DFT results

formula; space group; method; result
TiFeIr2; P4/mmm; r2SCAN; "mean Bader charge on titanium atoms 1.59 e; mean Bader charge on iron atoms 0.61 e; mean Bader charge on iridium atoms -1.10 e"
ZnPt3O6; Cmmm; r2SCAN; "C11 360 GPa; C12 162 GPa; C13 136 GPa; C22 367 GPa; C23 154 GPa; C33 359 GPa"
SrLaCuSe3; Pnma; r²SCAN+rVV10; "effective mass of holes in the c direction 0.56 m₀; hole mass along the b-axis 1.4 m₀; effective hole mass parallel to a 2.0 m₀"
CsCu2Br2Cl; Cmcm; r²SCAN + spin-orbit coupling; "valence-band spin splitting Δv 0.00 meV; valence-band spin-splitting strength αv 0.00 eV Å; spin splitting of the conduction band 0.00 meV; conduction band spin splitting parameter αc 0.00 eV Å"